| formula | space group | system | method | result |
|---|---|---|---|---|
| Ti2Cu2AuZn2 | R-3m | 197Au Mössbauer spectrum | r²SCAN | Au quadrupole splitting 0.24 mm/s; gold electric field gradient (V$_{zz}$) 2.17 ×10²¹ V/m²; (V$_{xx}$ − V$_{yy}$)/V$_{zz}$ at the Au site 0.42 |
| Rh$_{8}$AuB$_{5}$ | C2/m | Mössbauer hyperfine parameters of 197Au | r²SCAN | Au quadrupole splitting -0.39 mm/s; gold electric field gradient (V$_{zz}$) -3.62 ×10²¹ V/m²; (V$_{xx}$ − V$_{yy}$)/V$_{zz}$ at the Au site 0.19 |
| HfZr2IrAu2In3 | Amm2 | 197Au Mössbauer spectrum | r²SCAN | Au quadrupole splitting -0.30 mm/s; gold electric field gradient (V$_{zz}$) -2.67 ×10²¹ V/m²; (V$_{xx}$ − V$_{yy}$)/V$_{zz}$ at the Au site 0.65 |
| BaSrAgAu | Amm2 | 197Au Mössbauer spectrum | r²SCAN | Au quadrupole splitting -1.37 mm/s; gold electric field gradient (V$_{zz}$) -12.9 ×10²¹ V/m²; (V$_{xx}$ − V$_{yy}$)/V$_{zz}$ at the Au site 0.01 |
| MnCu$_{4}$Au | Cmmm | Mössbauer hyperfine parameters of 197Au | r²SCAN | Au quadrupole splitting 0.30 mm/s; gold electric field gradient (V$_{zz}$) 2.65 ×10²¹ V/m²; (V$_{xx}$ − V$_{yy}$)/V$_{zz}$ at the Au site 0.58 |
| MnIrO$_{4}$ | I4$_{1}$md | Mössbauer hyperfine parameters of 193Ir | r²SCAN | Ir quadrupole splitting -2.59 mm/s; iridium electric field gradient (V$_{zz}$) -15.9 ×10²¹ V/m²; (V$_{xx}$ − V$_{yy}$)/V$_{zz}$ at the Ir site 0.60 |
| BaIrV$_{2}$O$_{8}$ | P$\bar{3}$ | Mössbauer hyperfine parameters of 193Ir | r²SCAN | Ir quadrupole splitting 5.17 mm/s; iridium electric field gradient (V$_{zz}$) 33.5 ×10²¹ V/m²; (V$_{xx}$ − V$_{yy}$)/V$_{zz}$ at the Ir site 0.00 |
| ZrPtAu | Cmcm | Mössbauer hyperfine parameters of 197Au | r²SCAN | Au quadrupole splitting -1.43 mm/s; gold electric field gradient (V$_{zz}$) -13.4 ×10²¹ V/m²; (V$_{xx}$ − V$_{yy}$)/V$_{zz}$ at the Au site 0.11 |
| Ca2PdAu | P21/m | 197Au Mössbauer spectrum | r²SCAN | Au quadrupole splitting 1.78 mm/s; gold electric field gradient (V$_{zz}$) 16.0 ×10²¹ V/m²; (V$_{xx}$ − V$_{yy}$)/V$_{zz}$ at the Au site 0.55 |
| AgAuF$_{7}$ | Pnma | Mössbauer hyperfine parameters of 197Au | r²SCAN | Au quadrupole splitting -0.61 mm/s; gold electric field gradient (V$_{zz}$) -5.58 ×10²¹ V/m²; (V$_{xx}$ − V$_{yy}$)/V$_{zz}$ at the Au site 0.40 |
| BaIrAl$_{2}$ | R$\bar{3}$m | Mössbauer hyperfine parameters of 193Ir | r²SCAN | Ir quadrupole splitting 2.36 mm/s; iridium electric field gradient (V$_{zz}$) 15.3 ×10²¹ V/m²; (V$_{xx}$ − V$_{yy}$)/V$_{zz}$ at the Ir site 0.00 |
| Ti$_{3}$IrCu$_{2}$ | Cmmm | Mössbauer hyperfine parameters of 193Ir | r²SCAN | Ir quadrupole splitting -1.64 mm/s; iridium electric field gradient (V$_{zz}$) -9.66 ×10²¹ V/m²; (V$_{xx}$ − V$_{yy}$)/V$_{zz}$ at the Ir site 0.80 |
| CmAuAl$_{4}$Ge$_{2}$ | R$\bar{3}$m | Mössbauer hyperfine parameters of 197Au | r²SCAN | Au quadrupole splitting 0.70 mm/s; gold electric field gradient (V$_{zz}$) 6.59 ×10²¹ V/m²; (V$_{xx}$ − V$_{yy}$)/V$_{zz}$ at the Au site 0.00 |
| AuSb$_{2}$ | Pnnm | Mössbauer hyperfine parameters of 197Au | r2SCAN+rVV10 | Au quadrupole splitting -0.63 mm/s; gold electric field gradient (V$_{zz}$) -5.88 ×10²¹ V/m²; (V$_{xx}$ − V$_{yy}$)/V$_{zz}$ at the Au site 0.18 |
| Ba$_{2}$Pd$_{6}$AuSb | C2/m | Mössbauer hyperfine parameters of 197Au | r²SCAN | Au quadrupole splitting -4.46 mm/s; gold electric field gradient (V$_{zz}$) -41.6 ×10²¹ V/m²; (V$_{xx}$ − V$_{yy}$)/V$_{zz}$ at the Au site 0.24 |
| Ba3ZnRuIrO9 | P-3m1 | 193Ir Mössbauer spectrum | r²SCAN | Ir quadrupole splitting -2.13 mm/s; iridium electric field gradient (V$_{zz}$) -13.4 ×10²¹ V/m²; (V$_{xx}$ − V$_{yy}$)/V$_{zz}$ at the Ir site 0.41 |
| AuSn$_{4}$Se$_{2}$S | P2/m | Mössbauer hyperfine parameters of 197Au | r2SCAN+rVV10 | Au quadrupole splitting -1.49 mm/s; gold electric field gradient (V$_{zz}$) -13.1 ×10²¹ V/m²; (V$_{xx}$ − V$_{yy}$)/V$_{zz}$ at the Au site 0.69 |
| Zr$_{2}$IrPt | Pmc2$_{1}$ | Mössbauer hyperfine parameters of 193Ir | r²SCAN | Ir quadrupole splitting 2.65 mm/s; iridium electric field gradient (V$_{zz}$) 17.2 ×10²¹ V/m²; (V$_{xx}$ − V$_{yy}$)/V$_{zz}$ at the Ir site 0.02 |
| Y3Ir2AuIn3 | P-62m | 193Ir Mössbauer spectrum | r²SCAN | Ir quadrupole splitting 5.27 mm/s; iridium electric field gradient (V$_{zz}$) 34.1 ×10²¹ V/m²; (V$_{xx}$ − V$_{yy}$)/V$_{zz}$ at the Ir site 0.00 |
| Ti4CuAu | P4/mmm | 197Au Mössbauer spectrum | r²SCAN | Au quadrupole splitting -1.82 mm/s; gold electric field gradient (V$_{zz}$) -17.2 ×10²¹ V/m²; (V$_{xx}$ − V$_{yy}$)/V$_{zz}$ at the Au site 0.00 |
| Rh$_{2}$Ir | I4/mmm | Mössbauer hyperfine parameters of 193Ir | r²SCAN | Ir quadrupole splitting 0.20 mm/s; iridium electric field gradient (V$_{zz}$) 1.31 ×10²¹ V/m²; (V$_{xx}$ − V$_{yy}$)/V$_{zz}$ at the Ir site 0.00 |
| Ag$_{5}$Au | P$\bar{6}$2m | Mössbauer hyperfine parameters of 197Au | r²SCAN | Au quadrupole splitting 0.09 mm/s; gold electric field gradient (V$_{zz}$) 0.87 ×10²¹ V/m²; (V$_{xx}$ − V$_{yy}$)/V$_{zz}$ at the Au site 0.00 |
| La$_{4}$IrPTe$_{2}$ | P2/m | Mössbauer hyperfine parameters of 193Ir | r2SCAN+rVV10 | Ir quadrupole splitting 5.71 mm/s; iridium electric field gradient (V$_{zz}$) 36.9 ×10²¹ V/m²; (V$_{xx}$ − V$_{yy}$)/V$_{zz}$ at the Ir site 0.15 |
| Zr3AuIn2 | P4/mmm | 197Au Mössbauer spectrum | r²SCAN | Au quadrupole splitting -1.92 mm/s; gold electric field gradient (V$_{zz}$) -18.1 ×10²¹ V/m²; (V$_{xx}$ − V$_{yy}$)/V$_{zz}$ at the Au site 0.00 |